Computed values

Calculations on gaseous AsH(OMe) (name: hydrido(methoxo)arsenic) with G0W0@ωB97X-D3(BJ)//ωB97X-D3(BJ) (remark: not checked against measurements) yield a binding energy of occupied level 13 counted down from the HOMO, degenerate levels counted once of 31.1 eV.
Calculations on gaseous ZrCl3(acac) (name: (acetylacetonato)trichlorozirconium) with G0W0@ωB97X-D3(BJ)//ωB97X-D3(BJ) (remark: not checked against measurements) yield a binding energy of occupied level 13 counted down from the HOMO, degenerate levels counted once of 14.2 eV, a binding energy of occupied level 14 counted down from the HOMO, degenerate levels counted once of 14.6 eV, a binding energy of occupied level 15 counted down from the HOMO, degenerate levels counted once of 15.2 eV, a binding energy of occupied level 16 counted down from the HOMO, degenerate levels counted once of 15.2 eV, a binding energy of occupied level 17 counted down from the HOMO, degenerate levels counted once of 15.6 eV and a binding energy of occupied level 18 counted down from the HOMO, degenerate levels counted once of 15.8 eV.
Calculations on gaseous ScCl2(NiPr2) (name: dichloro(diisopropylamido)scandium) with G0W0@ωB97X-D3(BJ)//ωB97X-D3(BJ) (remark: not checked against measurements) yield a binding energy of occupied level 13 counted down from the HOMO, degenerate levels counted once of 15.5 eV, a binding energy of occupied level 14 counted down from the HOMO, degenerate levels counted once of 16.2 eV, a binding energy of occupied level 15 counted down from the HOMO, degenerate levels counted once of 17.1 eV, a binding energy of occupied level 16 counted down from the HOMO, degenerate levels counted once of 18.6 eV, a binding energy of occupied level 17 counted down from the HOMO, degenerate levels counted once of 20.3 eV and a binding energy of occupied level 18 counted down from the HOMO, degenerate levels counted once of 23.0 eV.
With G0W0@ωB97X-D3(BJ)//ωB97X-D3(BJ), we obtain for gaseous MoCp2Cl2 (name: dichlorobis(cyclopentadienyl)molybdenum) (remark: not checked against measurements) a binding energy of occupied level 13 counted down from the HOMO, degenerate levels counted once of 14.0 eV, a binding energy of occupied level 14 counted down from the HOMO, degenerate levels counted once of 14.6 eV, a binding energy of occupied level 15 counted down from the HOMO, degenerate levels counted once of 14.7 eV, a binding energy of occupied level 16 counted down from the HOMO, degenerate levels counted once of 18.3 eV, a binding energy of occupied level 17 counted down from the HOMO, degenerate levels counted once of 18.6 eV and a binding energy of occupied level 18 counted down from the HOMO, degenerate levels counted once of 19.1 eV.
Calculations on gaseous GeHI2 (name: diiodogermyl radical) with G0W0@ωB97X-D3(BJ)//ωB97X-D3(BJ) (remark: not checked against measurements) yield a binding energy of occupied level 13 counted down from the HOMO, degenerate levels counted once of 21.9 eV.
Calculations on gaseous BH2(OSiMe3) (name: (trimethylsiloxy)borane) with G0W0@ωB97X-D3(BJ)//ωB97X-D3(BJ) (remark: not checked against measurements) yield a binding energy of occupied level 13 counted down from the HOMO, degenerate levels counted once of 22.3 eV, a binding energy of occupied level 14 counted down from the HOMO, degenerate levels counted once of 23.3 eV and a binding energy of occupied level 15 counted down from the HOMO, degenerate levels counted once of 31.0 eV.
Calculations on gaseous ZrF2(OH) (name: difluoro(hydroxo)zirconium) with G0W0@ωB97X-D3(BJ)//ωB97X-D3(BJ) (remark: not checked against measurements) yield a binding energy of occupied level 13 counted down from the HOMO, degenerate levels counted once of 39.3 eV.
With G0W0@ωB97X-D3(BJ)//ωB97X-D3(BJ), we obtain for gaseous MnCp(CO)(NCMe) (name: (acetonitrile)(carbonyl)(cyclopentadienyl)manganese) (remark: not checked against measurements; a ground state's spin is unsure) a binding energy of occupied level 13 counted down from the HOMO, degenerate levels counted once of 13.7 eV, a binding energy of occupied level 14 counted down from the HOMO, degenerate levels counted once of 15.7 eV, a binding energy of occupied level 15 counted down from the HOMO, degenerate levels counted once of 16.8 eV, a binding energy of occupied level 16 counted down from the HOMO, degenerate levels counted once of 17.0 eV, a binding energy of occupied level 17 counted down from the HOMO, degenerate levels counted once of 17.0 eV and a binding energy of occupied level 18 counted down from the HOMO, degenerate levels counted once of 17.1 eV.
Calculations on gaseous RuO2H (name: hydridodioxoruthenium) with G0W0@ωB97X-D3(BJ)//ωB97X-D3(BJ) (remark: not checked against measurements) yield a binding energy of occupied level 13 counted down from the HOMO, degenerate levels counted once of 29.9 eV.
Calculations on gaseous (SiMe2O)3 (name: hexamethylcyclotrisiloxane) with G0W0@ωB97X-D3(BJ)//ωB97X-D3(BJ) yield a binding energy of occupied level 13 counted down from the HOMO, degenerate levels counted once of 16.2 eV and a binding energy of occupied level 14 counted down from the HOMO, degenerate levels counted once of 18.1 eV.
With G0W0@ωB97X-D3(BJ)//ωB97X-D3(BJ), we obtain for gaseous Cu(hfac)2 (name: bis(hexafluoroacetylacetonato)copper) (remark: not checked against measurements) a binding energy of occupied level 13 counted down from the HOMO, degenerate levels counted once of 14.0 eV, a binding energy of occupied level 14 counted down from the HOMO, degenerate levels counted once of 14.3 eV, a binding energy of occupied level 15 counted down from the HOMO, degenerate levels counted once of 14.4 eV, a binding energy of occupied level 16 counted down from the HOMO, degenerate levels counted once of 14.8 eV, a binding energy of occupied level 17 counted down from the HOMO, degenerate levels counted once of 15.0 eV and a binding energy of occupied level 18 counted down from the HOMO, degenerate levels counted once of 15.0 eV.
Calculations on gaseous GaCl2(NH3) (name: amminedichlorogallium) with G0W0@ωB97X-D3(BJ)//ωB97X-D3(BJ) (remark: not checked against measurements) yield a binding energy of occupied level 13 counted down from the HOMO, degenerate levels counted once of 23.9 eV, a binding energy of occupied level 14 counted down from the HOMO, degenerate levels counted once of 24.3 eV, a binding energy of occupied level 15 counted down from the HOMO, degenerate levels counted once of 26.5 eV, a binding energy of occupied level 16 counted down from the HOMO, degenerate levels counted once of 26.6 eV and a binding energy of occupied level 17 counted down from the HOMO, degenerate levels counted once of 30.1 eV.
Calculations on gaseous Nb(NtBu)H3 (name: (tert-butylimido)trihydridoniobium) with G0W0@ωB97X-D3(BJ)//ωB97X-D3(BJ) (remark: not checked against measurements) yield a binding energy of occupied level 13 counted down from the HOMO, degenerate levels counted once of 26.9 eV.
Calculations on gaseous Mn(OAc) (name: (acetato)manganese) with G0W0@ωB97X-D3(BJ)//ωB97X-D3(BJ) (remark: not checked against measurements) yield a binding energy of occupied level 13 counted down from the HOMO, degenerate levels counted once of 16.1 eV, a binding energy of occupied level 14 counted down from the HOMO, degenerate levels counted once of 16.2 eV, a binding energy of occupied level 15 counted down from the HOMO, degenerate levels counted once of 16.5 eV, a binding energy of occupied level 16 counted down from the HOMO, degenerate levels counted once of 18.4 eV, a binding energy of occupied level 17 counted down from the HOMO, degenerate levels counted once of 24.2 eV and a binding energy of occupied level 18 counted down from the HOMO, degenerate levels counted once of 30.1 eV.
With G0W0@ωB97X-D3(BJ)//ωB97X-D3(BJ), we obtain for gaseous Cu(acac)(NCMe) (name: (acetonitrile)(acetylacetonato)copper) (remark: not checked against measurements) a binding energy of occupied level 13 counted down from the HOMO, degenerate levels counted once of 13.7 eV, a binding energy of occupied level 14 counted down from the HOMO, degenerate levels counted once of 14.3 eV, a binding energy of occupied level 15 counted down from the HOMO, degenerate levels counted once of 15.2 eV, a binding energy of occupied level 16 counted down from the HOMO, degenerate levels counted once of 15.4 eV, a binding energy of occupied level 17 counted down from the HOMO, degenerate levels counted once of 16.0 eV and a binding energy of occupied level 18 counted down from the HOMO, degenerate levels counted once of 16.6 eV.
With G0W0@ωB97X-D3(BJ)//ωB97X-D3(BJ), we obtain for gaseous SiMe(NEt2) (name: (diethylamido)(methyl)silicon) a binding energy of occupied level 13 counted down from the HOMO, degenerate levels counted once of 19.5 eV.
Calculations on gaseous SiCl2(NEt2) (name: dichloro(diethylamido)silicon) with G0W0@ωB97X-D3(BJ)//ωB97X-D3(BJ) (remark: not checked against measurements) yield a binding energy of occupied level 13 counted down from the HOMO, degenerate levels counted once of 13.8 eV, a binding energy of occupied level 14 counted down from the HOMO, degenerate levels counted once of 13.9 eV, a binding energy of occupied level 15 counted down from the HOMO, degenerate levels counted once of 14.7 eV, a binding energy of occupied level 16 counted down from the HOMO, degenerate levels counted once of 15.2 eV, a binding energy of occupied level 17 counted down from the HOMO, degenerate levels counted once of 15.9 eV and a binding energy of occupied level 18 counted down from the HOMO, degenerate levels counted once of 16.2 eV.
With G0W0@ωB97X-D3(BJ)//ωB97X-D3(BJ), we obtain for gaseous CoCp(CO) (name: carbonyl(cyclopentadienyl)cobalt) (remark: not checked against measurements) a binding energy of occupied level 13 counted down from the HOMO, degenerate levels counted once of 13.1 eV, a binding energy of occupied level 14 counted down from the HOMO, degenerate levels counted once of 13.4 eV, a binding energy of occupied level 15 counted down from the HOMO, degenerate levels counted once of 13.6 eV, a binding energy of occupied level 16 counted down from the HOMO, degenerate levels counted once of 13.8 eV, a binding energy of occupied level 17 counted down from the HOMO, degenerate levels counted once of 15.6 eV and a binding energy of occupied level 18 counted down from the HOMO, degenerate levels counted once of 15.7 eV.
Calculations on gaseous MoCp(OH) (name: (cyclopentadienyl)(hydroxo)molybdenum) with G0W0@ωB97X-D3(BJ)//ωB97X-D3(BJ) (remark: not checked against measurements) yield a binding energy of occupied level 13 counted down from the HOMO, degenerate levels counted once of 22.6 eV, a binding energy of occupied level 14 counted down from the HOMO, degenerate levels counted once of 26.9 eV and a binding energy of occupied level 15 counted down from the HOMO, degenerate levels counted once of 29.3 eV.
With G0W0@ωB97X-D3(BJ)//ωB97X-D3(BJ), we obtain for gaseous GeMe2(NMe2) (name: (dimethylamido)dimethylgermanium) (remark: not checked against measurements) a binding energy of occupied level 13 counted down from the HOMO, degenerate levels counted once of 15.4 eV, a binding energy of occupied level 14 counted down from the HOMO, degenerate levels counted once of 16.7 eV, a binding energy of occupied level 15 counted down from the HOMO, degenerate levels counted once of 20.2 eV, a binding energy of occupied level 16 counted down from the HOMO, degenerate levels counted once of 21.9 eV, a binding energy of occupied level 17 counted down from the HOMO, degenerate levels counted once of 22.5 eV and a binding energy of occupied level 18 counted down from the HOMO, degenerate levels counted once of 22.8 eV.
With G0W0@ωB97X-D3(BJ)//ωB97X-D3(BJ), we obtain for gaseous MoOCl3 (name: trichlorooxomolybdenum) (remark: not checked against measurements) a binding energy of occupied level 13 counted down from the HOMO, degenerate levels counted once of 15.2 eV, a binding energy of occupied level 14 counted down from the HOMO, degenerate levels counted once of 25.3 eV and a binding energy of occupied level 15 counted down from the HOMO, degenerate levels counted once of 29.2 eV.
Calculations on gaseous GeCl2(NMe3) (name: dichloro(trimethylamine)germanium) with G0W0@ωB97X-D3(BJ)//ωB97X-D3(BJ) (remark: not checked against measurements) yield a binding energy of occupied level 13 counted down from the HOMO, degenerate levels counted once of 21.0 eV, a binding energy of occupied level 14 counted down from the HOMO, degenerate levels counted once of 23.6 eV, a binding energy of occupied level 15 counted down from the HOMO, degenerate levels counted once of 24.0 eV, a binding energy of occupied level 16 counted down from the HOMO, degenerate levels counted once of 24.1 eV and a binding energy of occupied level 17 counted down from the HOMO, degenerate levels counted once of 30.1 eV.